DFT results

amorphous In-Ga-Zn-O (In:Ga:Zn = 3:2:1), O atom (bonded to 1 In and 2 Ga; 3.80 Å from the defect) at interstitial H (charge +1; as a hydroxyl; nearest metals Ga at 2.4 Å, In at 2.6 Å, In at 2.9 Å, In at 2.9 Å and In at 3.1 Å) | LAK on r2SCAN geometries (remark: such values missed their lab check; a learned potential made the glass; includes a lasting rearrangement of the glass; the sign means little, as η is near 1) | ¹⁷O quadrupolar coupling constant C_Q 5.41 MHz
amorphous In-Ga-Zn oxide (In:Ga:Zn = 2:1:2), O atom (bonded to 2 In, 1 Ga and 1 Zn; 3.97 Å from the defect) at interstitial H (charge -1; as H on metal; nearest metals Ga at 1.7 Å, Ga at 1.8 Å, In at 2.7 Å, Zn at 3.0 Å and Ga at 3.3 Å) | HSE06 on r2SCAN geometries (remark: such values missed their lab check; a learned potential made the glass; usually not the lowest form at this charge) | ¹⁷O quadrupolar coupling constant C_Q -2.23 MHz
MoSe2 (4 ML, layer sequence AbA BcB CbC BcB), stacking listed bottom to top, anions in uppercase | rev-vdW-DF2 with spin-orbit coupling (remark: not checked against measurements) | CBM weight on layer 1 from the bottom 18 % | CBM weight on layer 2 from the bottom 35 % | CBM weight on layer 3 from the bottom 33 % | CBM weight on layer 4 from the bottom 14 %
single Rh adatom at an A-type step on Rh(111) with Ta in every other edge site | GGA-PBEsol (remark: the added element's arrangement is assumed) | energy at the lower step edge relative to the terrace -1.598 eV
the reaction acac* + CH3CH2OH* → Hacac* + CH3CH2O* on Mo(110), Hacac: acetylacetone (enol), acac: acetylacetonate | rev-vdW-DF2 | oxygen-hydrogen distance in the activated complex (bond being broken) 1.40 Å | oxygen-hydrogen distance in the activated complex (bond being formed) 1.13 Å | abs(ν_imag) at the TS, rigid slab 686 cm^-1 | net Bader charge on the adsorbate in the activated complex -1.82 e | change in forward activation energy on including zero-point energy -0.10 eV
amorphous SiO2 with 4.1 OH per nm², surface Si atom (bonded to 4 O, and to O of the adsorbate; 1.5 Å below the adsorbate-free surface's top heavy atom) beside intact adsorbed AlMe2(OiPr), coverage 0.69 per nm² | r2SCAN+rVV10 (remark: one small patch, and a learned potential made the glass; the surface is metastable, as it has a lower form; at best metastable, as a reacted form is lower) | length of the shortest silicon–oxygen bond 1.64 Å | maximum Si–O bond length 1.97 Å | Si–O(ads) bond length 1.73 Å
C in Fd-3m, Se on C's site, neutral | r2SCAN + T-matrix (remark: not checked against measurements) | phonon frequency at the scattering resonance 6.9 THz
Os2Al3 in I4/mmm, #139 | RPBE + Boltzmann transport (remark: the same calculation in r2SCAN missed its lab check) | electron-phonon resistivity at 373 K along [100] 14.9 μΩ cm | electron-phonon resistivity at 373 K along [001] 64.9 μΩ cm | directionally averaged electron-phonon resistivity at 373 K 20.0 μΩ cm